Calculated properties

HSE06 at r2SCAN's lattice predicts that C on the Si site adjacent to C on the Si site (CSi–CSi) in 3C-silicon carbide (3C polytype, charge +1, Cs symmetry, local vibrational mode: the 2nd highest of 5) (remark: may lie within the host's longitudinal optical band) has a harmonic frequency of 1019 1/cm.
r2SCAN+rVV10 gives the band of the N-H stretch of NH bonded to Hf and Si (one mode per cell) at the reacting site after the step N-H* + HfCl4 → N-HfCl3* + HCl on a-Si3N4 with NH2 and NH surface densities of 4.3 and 4.3 nm⁻² (1.2 nm² surface cell) (remark: such values missed their lab check in r2SCAN+rVV10; one small patch, and a learned potential made the glass; the product may have lower forms) a harmonic vibrational frequency of 3542 1/cm, a Morse-estimated fundamental ν_01 of 3384 1/cm and an ω_harm (D in place of H) of 2590 1/cm.
rev-vdW-DF2 gives the band of the N-C stretch of CH2 bonded to C and N (mixed with the N-C stretch of CH3 bonded to N; 3 modes per cell) at the reacting site after the step Si-H* + Hf(NEtMe)4 → Si-Hf(NEtMe)3* + HNEtMe on Si(111) with 100% of its topmost atoms present as Si–H (one H each) (1.2 nm² surface cell) (remark: the product may have lower forms) an intensity-weighted mean harmonic frequency of 1146 1/cm.
r2SCAN predicts that interstitial N next to interstitial N in wurtzite GaN in P63mc (charge 0, C1 symmetry, local vibrational mode: the 5th highest of 7 found about its light atoms, shared by the defect's N and N, in a phonon gap) (remark: its lab check passed, but had no case like this) has a harmonic frequency of 437 1/cm, an ω_harm (¹⁴N → ¹⁵N at both defect N sites) of 428 1/cm and a harmonic vibrational wavenumber after ¹⁴N → ¹⁵N isotopic substitution of one N atom near the defect of 431 1/cm.
rev-vdW-DF2 gives the band of the bend of OH bonded to Si (mixed with the Si-O stretch of OH bonded to Si; O-C stretch of CH3 bonded to O; 2 modes per cell) at the reacting site after the step O-H* + Si(nPr)(OMe)3 → O-Si(nPr)(OMe)2* + MeOH on amorphous SiO2 with 4.1 OH per nm² (1.5 nm² cell) (remark: such values missed their lab check in r2SCAN+rVV10; one small patch, and a learned potential made the glass; the product may have lower forms) an intensity-weighted mean harmonic frequency of 1031 1/cm.
HSE06 at r2SCAN's lattice predicts that O-site N adjacent to Hf-site Mg (NO–MgHf) in ferroelectric orthorhombic hafnium dioxide (charge +3, at a 3-fold site of O, C1 symmetry, local vibrational mode: the highest of 3) (remark: its lab check passed, but had no case like this) has a harmonic frequency of 1419 1/cm.
rev-vdW-DF2 gives the band of the antisymmetric Ru-C stretch of CH bonded to two C and Ru (mixed with the skeletal bend at CH bonded to two C and Ru; 2 modes per cell) at the reacting site after the step RuCp2 → C10H9Ru* + H* (RuCp2 dissociates at a C-H bond of a ring) on bare Ru(0001) (1.0 nm² cell) (remark: such values missed their lab check in r2SCAN+rVV10; the product may have lower forms) an intensity-weighted mean harmonic frequency of 400 1/cm.
r2SCAN+rVV10 gives a gain peak (mostly the O-H stretch of OH bonded to two Al) in the infrared difference spectrum (after less before, reacting groups only, field normal to the surface, 20 cm-1 line width) of the step O-H* + RuCp2 → O-Ru(C5H5)* + CpH on hydroxylated α-Al2O3(0001) surface with 15.3 bridging OH groups per nm² (1.4 nm² surface cell) (remark: such values missed their lab check in r2SCAN+rVV10; the product may have lower forms) a harmonic vibrational frequency of 3817 1/cm.
PBEsol predicts that the band of the torsion of OH bonded to Ga (one mode per cell) at the reacting site before the step O-H* + SiMe3(NMe2) → O-SiMe3* + HNMe2 on amorphous InGaZnO4 with 6.9 OH/nm² (1.2 nm² surface cell) (remark: such values missed their lab check in r2SCAN+rVV10; one small patch, and a learned potential made the glass) has a harmonic vibrational frequency of 578 1/cm.
PBEsol gives the band of the C-H stretch of CH3 bonded to C (one mode per cell) at the reacting site after the step Hf(NEtMe)4 → Hf(NEtMe)3* + NEtMe* on bare p(2x2) Ge(100) slab with buckled Ge–Ge dimers (1.3 nm² surface cell) (remark: another conformer than in r2SCAN+rVV10; the product may have lower forms) a harmonic vibrational frequency of 2990 1/cm.
PBEsol gives the band of the umbrella of CH3 bonded to Ir (one mode per cell) at the reacting site before the step Me* → CH2* + H* (earlier: Me is adsorbed alone) on bare (111)-oriented Ir (1.0 nm² surface cell) (remark: such values missed their lab check in r2SCAN+rVV10) a harmonic vibrational frequency of 1147 1/cm.
rev-vdW-DF2 predicts that the band of the antisymmetric Mo-N stretch of N bonded to two C and two Mo (mixed with the skeletal bend at N bonded to two C and two Mo; one mode per cell) at the reacting site before the step NMe2* → MeN=CH2* + H* (earlier: NMe2 is adsorbed alone) on bare (110)-oriented Mo (1.1 nm² surface cell) (remark: such values missed their lab check in r2SCAN+rVV10) has a harmonic vibrational frequency of 387 1/cm.
r2SCAN gives Si on La's site next to Si on La's site in hexagonal La2O3 in P-3m1 (charge 0, C1 but nearly Cs symmetry, local vibrational mode: the 2nd highest of 6, mainly a stretch of O-Si) (remark: its lab check passed, but had no case like this) a harmonic frequency of 827 1/cm, a harmonic LVM frequency (²⁸Si → ³⁰Si at both defect Si atoms) of 820 1/cm and a harmonic wavenumber after ¹⁶O → ¹⁸O isotopic substitution of one oxygen atom 1.65 Å from the defect's silicon of 800 1/cm.
r2SCAN predicts that P-site O adjacent to P-site O (OP–OP) in zinc-blende gallium(III) phosphide in F-43m (charge -2, C1 symmetry, local vibrational mode: the 5th highest of 5, in a phonon gap) (remark: its lab check passed, but had no case like this; the cell may be too small) has a harmonic frequency of 263 1/cm.
RPBE at r2SCAN's lattice predicts that a H interstitial defect adjacent to N-site C (H_{i}–C_{N}) in wurtzite aluminum nitride in P63mc (charge +1, Cs symmetry, local vibrational mode: the highest of 2, mainly a stretch of C-H) has a harmonic frequency of 2895 1/cm.
r2SCAN gives O-site C adjacent to Zr-site Al (CO–AlZr) in HZO (HfZrO4) in Pc (polar orthorhombic phase, Hf and Zr in alternate (001) planes, charge +3, at a 3-fold site of O, C1 symmetry, local vibrational mode: the 2nd highest of 3, an asymmetric O-C-O stretch) (remark: its lab check passed, but had no case like this) a harmonic frequency of 1258 1/cm, a harmonic vibrational wavenumber after ¹²C → ¹³C isotopic substitution of the defect's C of 1226 1/cm and a harmonic wavenumber after ¹⁶O → ¹⁸O isotopic substitution of one oxygen atom 1.31 Å from the defect's carbon of 1241 1/cm.
PBEsol at r2SCAN's lattice predicts that Y-site Si adjacent to O-site F (SiY–FO) in cubic yttrium(III) oxide (charge -1, C1 symmetry, local vibrational mode: the 2nd highest of 2, mainly a stretch of O-Si) (remark: its lab check passed, but had no case like this) has a harmonic frequency of 686 1/cm.